Computed values

Crystal	Functional	Remark	Result
surface reaction (CH3)2NNH2_ads → N(CH3)2_ads + NH2_ads over Ir(111)	harmonic transition-state theory on rev-vdW-DF2	this method missed its lab check on barriers	log10 of the forward rate constant in s⁻¹ at 200 °C 11.5; log10 of the forward rate constant in s⁻¹ at 300 °C 11.8; log10 of the forward rate constant in s⁻¹ at 400 °C 12.0; log10 k_b (s⁻¹ per site, unit coverages) at 300 °C 3.3; log10 of the reaction probability per gas-surface collision at 300 °C 0.0
loss of one H atom from adsorbed CH3C(CH2)OH to the Rh(211) surface, leaving CH3C(CH)OH* and H*	harmonic transition-state theory on rev-vdW-DF2	this method missed its lab check on barriers	log10 of the forward rate constant in s⁻¹ at 200 °C 9.9; log10 of the forward rate constant in s⁻¹ at 300 °C 10.5; log10 of the forward rate constant in s⁻¹ at 400 °C 10.9; log10 k_b (s⁻¹ per site, unit coverages) at 300 °C 8.4; log10 of the reaction probability per gas-surface collision at 300 °C 0.0
transfer of one hydrogen atom from adsorbed CH3NCH2 to the Mo/N-terminated β-Mo2N(001) surface to leave adsorbed CH2NCH2	harmonic transition-state theory on optB88-vdW//rev-vdW-DF2	the same calculation in rev-vdW-DF2 missed its lab check on barriers	log10 of the forward rate constant in s⁻¹ at 200 °C 6.6; log10 of the forward rate constant in s⁻¹ at 300 °C 7.6; log10 of the forward rate constant in s⁻¹ at 400 °C 8.4; log10 of the reaction probability per gas-surface collision at 300 °C 0.0
reaction Ti(N(CH3)2)Cl* → TiCl* + N(CH3)2* on Al-terminated Al3Ti(110)	harmonic transition-state theory on rev-vdW-DF2	this method missed its lab check on barriers; the program warned about an electronic state	log10 of the forward rate constant in s⁻¹ at 200 °C 2.6; log10 of the forward rate constant in s⁻¹ at 300 °C 4.3; log10 of the forward rate constant in s⁻¹ at 400 °C 5.4; log10 k_b (s⁻¹ per site, unit coverages) at 300 °C 8.5
surface reaction CH3CH2C(O)CCCHCHCH(ads) + O(ads) → CH3CH2C(O)CCCHCHC(ads) + OH(ads) on Mo(321)	harmonic transition-state theory on optB88-vdW//rev-vdW-DF2	the same calculation in rev-vdW-DF2 missed its lab check on barriers	log10 k_fwd (s⁻¹ per site, unit coverages) at 200 °C -1.2; log10 k_fwd (s⁻¹ per site, unit coverages) at 300 °C 1.3; log10 k_fwd (s⁻¹ per site, unit coverages) at 400 °C 3.1; log10 k_b (s⁻¹ per site, unit coverages) at 300 °C 3.1
the reaction TaN* → Ta* + N* on N-terminated ε-TaN(10-11)	harmonic transition-state theory on rev-vdW-DF2	this method missed its lab check on barriers; the barrier may be far too high, as the path may not begin at the reactant's lowest pose	log10 of the forward rate constant in s⁻¹ at 200 °C -4.7; log10 of the forward rate constant in s⁻¹ at 300 °C -1.6; log10 of the forward rate constant in s⁻¹ at 400 °C 0.6; log10 k_b (s⁻¹ per site, unit coverages) at 300 °C 9.3
reaction Mo(N(CH3)2)* + H* → Mo* + HN(CH3)2* on Si-terminated hexagonal MoSi2(10-11)	harmonic transition-state theory on rev-vdW-DF2	this method missed its lab check on barriers; the saddle is only one stage's, and another may be higher; DFT didn't follow the whole path	log10 k_fwd (s⁻¹ per site, unit coverages) at 200 °C -4.9; log10 k_fwd (s⁻¹ per site, unit coverages) at 300 °C -1.8; log10 k_fwd (s⁻¹ per site, unit coverages) at 400 °C 0.3; log10 k_b (s⁻¹ per site, unit coverages) at 300 °C 6.2
surface reaction CHNH2_ads → NH2_ads + CH_ads over Ru(10-15)	harmonic transition-state theory on RPBE//rev-vdW-DF2	-	log10 of the forward rate constant in s⁻¹ at 200 °C 4.4; log10 of the forward rate constant in s⁻¹ at 300 °C 6.0; log10 of the forward rate constant in s⁻¹ at 400 °C 7.2; log10 k_b (s⁻¹ per site, unit coverages) at 300 °C -4.7